Computed values

| formula | symmetry | system | method | calculated energy band gap [eV] |
|---|---|---|---|---|
| InAl4N2P3 | R3m | +2% biaxial strain in the (10-10) plane | r2SCAN+rVV10 | 0.00 |